Simulation summary

Within HSE06 on r2SCAN geometries, an O atom (bonded to 1 In, 2 Ga and 1 Zn at 1.87 to 2.22 Å) in amorphous InGaZnO₄ quenched at 270 K/ps (defect-free, melt-quenched sample 5) (remark: such values missed their lab check; a learned potential made the glass) is found to have a nuclear quadrupole coupling constant C_Q of ¹⁷O of 4.19 MHz.